{"compound": "bcc Sb", "system": "recoil-free γ-ray resonance absorption by antimony-121", "method": "r²SCAN+rVV10", "chemical isomer shift of antimony with respect to InSb [mm/s]": -3.86, "quadrupolar coupling constant at the Sb nucleus [mm/s]": 0.00}
{"compound": "Sr4GaSb4", "space_group": "P4_2/nmc", "system": "recoil-free γ-ray resonance absorption by antimony-121", "method": "r²SCAN+rVV10", "chemical isomer shift of antimony with respect to InSb [mm/s]": 0.75, "quadrupolar coupling constant at the Sb nucleus [mm/s]": -9.98, "electric field gradient (EFG) Vzz at antimony nuclei [×10²¹ V/m²]": 22.8, "Sb quadrupolar asymmetry parameter ηQ": 0.13}
{"compound": "SrSbS2F", "space_group": "P4/nmm", "system": "recoil-free γ-ray resonance absorption by antimony-121", "method": "r²SCAN+rVV10", "chemical isomer shift of antimony with respect to InSb [mm/s]": -6.06, "quadrupolar coupling constant at the Sb nucleus [mm/s]": 11.42, "electric field gradient (EFG) Vzz at antimony nuclei [×10²¹ V/m²]": -26.0, "Sb quadrupolar asymmetry parameter ηQ": 0.00}
{"compound": "Na2LiInSb2", "space_group": "Ibam", "system": "recoil-free γ-ray resonance absorption by antimony-121", "method": "r²SCAN+rVV10", "chemical isomer shift of antimony with respect to InSb [mm/s]": 0.48, "quadrupolar coupling constant at the Sb nucleus [mm/s]": 10.07, "electric field gradient (EFG) Vzz at antimony nuclei [×10²¹ V/m²]": -23.0, "Sb quadrupolar asymmetry parameter ηQ": 0.13}